{"compound": "SrMn2As2", "space_group": "P-3m1, trigonal", "system": "(0001) plane strained biaxially by -2%", "method": "DFT (LDA)", "remark": "not the ground state", "net moment [μB per atom]": 0.79}